Computed values

TiMoAl4 in I-4m2, no. 119, neutral Al monovacancy (V_Al) (next to 8 Al and 4 Ti), 48-atom cell, from the pure elements / GGA-PBEsol (remark: doubtful: it relaxed to a cell whose proportions differ from the given one's by over 8%) / formation energy 1.73 eV